Simulation summary

1. silicon (001)-2x1 passivated with hydrogen except at the sites involved, reaction F* + H* → HF(g) (recombinative desorption) at facing atoms of two dimer rows (Si-F and Ge-H), periodic cell with a 2.36 nm² cross section: r²SCAN+rVV10 (remark: a state with two lone dangling bonds may have a lower, spin-polarized form) outward dipole of the supercell after the reaction and removal of any gaseous by-product, minus that of the pre-reaction surface 0.10 e Å
2. α-quartz SiO2(0001) with a silanol number of 9.7 OH/nm² (all geminal), etch step (*O)2SiF(OH) + HF(g) + HF(g) → (*O)2SiF2 + HF(g) + H2O(g) (HF replacing OH, with a second HF as the proton's relay), periodic slab with a lateral area of 1.44 nm²: r²SCAN+rVV10 Δμ_⊥ per cell (outward positive, post-step minus pre-step surface, any gas product gone) -0.01 e Å
3. Si(110), with one H on each top Si atom, etch step F2(g) → F (on the site's neighbour Si) + F (on the site's own Si), with the surface's Si-Si parted (the first reaction of F2 near the Si-Si back bond of (*Si)(*SiH)SiF2; once the site has reacted with 1 HF), 1.25 nm² cell: r²SCAN+rVV10 shift in the cell's outward dipole moment in the adsorbed-product state, referenced to the surface before the step -0.08 e Å
4. β-phase Si3N4 (0001) surface functionalized with fluorine at 6.0 atoms/nm² and NH at 6.0 groups/nm², etch step (*N)2SiF2 + HCl(g) → (*N)SiClF2 + *NH (HCl breaking the Si-N back bond; once the site has reacted with 1 HF; the site also has a dative bond to *NH2), periodic slab with a lateral area of 1.50 nm²: r²SCAN+rVV10 Δμ_⊥ per cell (initial surface → TS, outward positive) -0.10 e Å